DFT results

formula	space group	system	theory	remark	lowest value of q among the stable charge states [e]
rutile O$_2$Sn	P4$_2$/mnm, no. 136	Ti-for-Sn substitution	HSE06	a charge may not be stable; a further charge may be stable; this method missed its lab check	0.00